Calculated properties

According to hybrid DFT (HSE06), NiO (R-3m, #166) (-1.5% uniaxial strain along [11-20]) has a net magnetic moment of 0.00 μB per atom. According to PET-OMat-S (machine-learned potential), Y2IrAuC (P4/mmm, #123) has a lowest optical phonon at the zone centre (negative if imaginary) of 33.38 cm⁻¹.